Simulation summary

PBEsol gives wz-GaN with a cation-site Sc concentration of 50% ((0001) thin film, in-plane biaxial strain -2%, one Ga₂₄Sc₂₄N₄₈ quasirandom supercell, homogeneous ferroelectric switching along the path through the planar h-BN-like configuration) (remark: not checked against measurements) a polarization reversal barrier of 275.3 meV per formula unit and a ΔE between final and initial polarization states, E_final − E_initial, with dopants kept on their original sites of 0.8 meV per formula unit.
r²SCAN+rVV10 predicts that vacancy-compensated Ba-doped Pca2₁ HfO₂, Ba on 3.12% of cation sites and vacancies on 1.56% of O sites (mechanically free, single SQS configuration Hf₃₁BaO₆₃, uniform polarization flip, spacer layers turn polar and polar layers turn into spacers) (remark: not checked against measurements; another path to the same state is lower) has a polarization reversal barrier of 98.1 meV per formula unit.
LDA predicts that charge-compensated Y/Sc co-doped polar orthorhombic Hf₀.₅Zr₀.₅O₂ (Pca2_1) with Y on 3.12% and Sc on 3.12% of cation sites and vacancies on 1.56% of O sites (zero stress, one Hf₁₅Zr₁₅YScO₆₃ SQS supercell, best unconstrained minimum-energy path found for switching 32 f.u.) (remark: not checked against measurements) has a polarization reversal barrier of 35.6 meV per formula unit.
PBEsol predicts that ZrO₂:(Ga,F) in the polar Pca2₁ phase, 6.25% cation-site Ga and 3.12% anion-site F (fully relaxed, one Zr₃₀Ga₂O₆₂F₂ SQS, uniform switching through the tetragonal P4_2/nmc structure) (remark: not checked against measurements) has a polarization reversal barrier of 36.8 meV per formula unit, a ΔE between final and initial polarization states, E_final − E_initial, with dopants kept on their original sites of 23.7 meV per formula unit and a spontaneous polarization Ps (half the switched charge along c) of 46.0 μC/cm².
RPA@r²SCAN on r²SCAN+rVV10 geometries gives hexagonal wurtzite ZnO ((0001) film strained biaxially by +1%, single-domain switching through the nonpolar layered hexagonal structure) (remark: not checked against measurements) a polarization reversal barrier of 222.1 meV per formula unit.
r²SCAN gives polar orthorhombic (Pca21) Hf0.5Zr0.5O2 with Ga on 3.12% of the cation sites and F on 1.56% of the anion sites (stress-free, one quasi-random Zr16Hf15GaO63F cell, uniform polarization reversal with the polar and spacer layers swapping roles) (remark: not checked against measurements; another path to the same state is lower) a polarization reversal barrier of 67.0 meV per formula unit.
r²SCAN+rVV10 predicts that AlN (wurtzite), Ge content 18.8% of cation sites, compensating cation vacancies 6.25% of cation sites (zero stress, one Al₃₆Ge₉N₄₈ SQS supercell, best unconstrained minimum-energy path found for switching 48 f.u.) (remark: not checked against measurements) has a polarization reversal barrier of 71.7 meV per formula unit.
LDA predicts that the polar Pca2₁ phase of HfO₂ with 6.25 cat.% Ti (Hf₃₀Ti₂O₆₄ SQS (one configuration), (111) film strained biaxially by +1%, collective polarization reversal, o-t-o path) (remark: not checked against measurements; the tetragonal structure is distorted) has a polarization reversal barrier of 74.5 meV per formula unit, a ΔE between final and initial polarization states, E_final − E_initial, with dopants kept on their original sites of 3.4 meV per formula unit and a spontaneous polarization Ps (half the switched charge along c) of 55.1 μC/cm².
r²SCAN+rVV10 gives vacancy-compensated Ba-doped Pca2₁ ZrO₂, Ba on 9.38% of cation sites and vacancies on 4.69% of O sites (zero stress, single Zr₂₉Ba₃O₆₁ SQS, homogeneous polarization switching via Pbcm, O ions crossing the cation planes) (remark: not checked against measurements; the polar phase is strongly distorted; includes an atom's hop to another site) a polarization reversal barrier of 90.7 meV per formula unit, a ΔE between final and initial polarization states, E_final − E_initial, with dopants kept on their original sites of -19.0 meV per formula unit and a spontaneous polarization Ps (half the switched charge along c) of 66.9 μC/cm².
r²SCAN gives vacancy-compensated Pb-doped Pca2₁ HfO₂, Pb on 9.38% of cation sites and vacancies on 4.69% of O sites (mechanically free, single SQS configuration Hf₂₉Pb₃O₆₁, uniform polarization flip, spacer layers turn polar and polar layers turn into spacers) (remark: not checked against measurements) a polarization reversal barrier of 65.5 meV per formula unit, a ΔE between final and initial polarization states, E_final − E_initial, with dopants kept on their original sites of 48.7 meV per formula unit and a spontaneous polarization Ps (half the switched charge along c) of 40.4 μC/cm².
PBEsol predicts that ZrO₂ (Pca2₁) (coherent (nucleation-free) switching via the tetragonal phase, (111) film, -3% biaxial strain) (remark: not checked against measurements; the tetragonal structure is distorted) has a polarization reversal barrier of 21.7 meV per formula unit and a spontaneous polarization Ps (half the switched charge along c) of 60.5 μC/cm².
LDA gives polar orthorhombic (Pca21) ZrO2 with La on 3.12% of the cation sites, Al on 3.12% of the cation sites and compensating vacancies on 1.56% of the O sites (stress-free, one quasi-random Zr30LaAlO63 cell, lowest unconstrained path found for polarization reversal in 32 formula units) (remark: not checked against measurements) a polarization reversal barrier of 23.3 meV per formula unit.